[DFT-PBE] cubic CdS (F-43m), (110) surface, film 10.3 angstroms in thickness: ionization energy = 5.94 eV; vs experimental value: CdS (phase not stated): ionisation energy 6.7 eV (single crystal, (110) face, 1x1 surface)
[DFT-PBEsol] KNaAlGaTe4 (I222): bulk modulus = 23 GPa
[DFT-PBE] TaRuCo2 (P4/mmm): lattice constant a = 3.739 Å, lattice constant c = 3.715 Å
[DFT-PBE] Al3NSb2 (P3m1): calculated band gap = 0.00 eV
[DFT-PBE] Y2CN3Br (Cmmm), O_N defect (next to 1 C), with 8.33% oxygen: net spin moment of the cell = 1 μB, largest spin moment on one atom = 0.033 μB
[SCAN] HfGeO4 (P2_1/m) (remark: doubtful): hole mass (harmonic mean over directions) = 2.323 m_e
[PET-OMat-S (machine-learned potential)] FeNiGe2 (Pmn2_1): energy of formation = -0.17 eV/atom
[DFT-PBEsol] In5AlP5As (P3m1), Ga substituting for Al, 1 in 4: lattice constant a = 4.132 Å, lattice constant c = 20.25 Å, mean distance from the doped site to its 4 nearest neighbours = 2.448 Å, change in volume per atom = 0.009 %
[DFT-PBE] ordered Sn1.5Ge0.5C (P3m1), Cu_i^× defect, 24-site supercell: density of states within about 0.4 eV of the Fermi level = 0.226 states/eV per atom
[DFT-PBEsol] In2Al3As5 (Cm), neutral In-on-Al antisite (site 2 of 3), 30-atom cell: mean outward shift of the defect site's first shell of neighbours = 0.133 Å, largest shift of a host atom = 0.147 Å
[DFT-PBEsol] Rb4SrMgZn2F12 (I4/mmm): density = 4.430 g/cm³, mean distance to the nearest neighbour = 2.199 Å, lattice constant a = 6.019 Å, lattice constant c = 16.82 Å, mean distance from Mg to its 6 nearest neighbours = 2.004 Å, mean distance from Sr to its 6 nearest neighbours = 2.323 Å
[PW91] InGaNSb (R3m), (11-20) surface, film 9.7 angstroms in thickness: work function = 4.23 eV
[DFT-PBE] ordered In0.5Al0.5N (Pmc2_1), (010) surface, film 5.8 angstroms in thickness: mean distance to the nearest neighbour = 1.931 Å, distance between the film's outermost nuclei = 3.608 Å, shortest distance between two atoms = 1.876 Å
[PW91] LaB4C2 (P4/mmm), neutral B-on-C antisite, 28-atom cell: density of states within about 0.4 eV of the Fermi level = 0.260 states/eV per atom
[DFT (LDA)] AuAg3 (P6_3/mmc), (0001) surface, film 4.7 angstroms in thickness (remark: doubtful: it includes the strain energy of another functional's geometry): surface energy = 1.13 J/m2
[DFT-PBEsol] Ge7Si3 (R3m), neutral Si vacancy (site 3 of 3), 30-atom cell: mean outward shift of the defect site's first shell of neighbours = -0.302 Å, largest shift of a host atom = 0.342 Å
[DFT-r2SCAN] LiC6 (P6/mmm), (10-10) surface, 11.2 Å film: work function = 5.62 eV
[PBE0@PBE] MgZn3S3Te (Amm2): calculated band gap = 2.71 eV
[DFT-PBE] Mn2AlSb (P21), (001) surface, 4.9 Å film: surface energy = 0.92 J/m2
[DFT-PBE] TiSiO4 (Pmn2_1): lattice constant a = 2.835 Å, lattice constant b = 8.992 Å, lattice constant c = 4.429 Å, density = 4.117 g/cm³, mean distance to the nearest neighbour = 1.842 Å, shortest distance between two atoms = 1.804 Å
[r²SCAN+D3(BJ)] laitakarite (Bi4Se3), V_Bi^× defect (next to 6 Se), 28-site supercell (remark: doubtful: the moment doesn't fit the electron count, so bands are partly filled on this k-mesh): net spin moment of the cell = 0.556 μB, largest spin moment on one atom = 0.064 μB
[DFT-PBE] C15 NbCr2 (Fd-3m), neutral Nb vacancy, 24-atom cell: mean outward shift of the defect site's first shell of neighbours = -0.038 Å, largest shift of a host atom = 0.083 Å
[DFT-PBEsol] LaPd2Sb2 (P4/nmm), (100) surface, 7.0 Å film: work function = 4.15 eV
[HSE06@PBE] SnGeSi4 (Imm2), (100) surface, hydrogen-terminated film, 6.0 Å thick: calculated band gap = 1.79 eV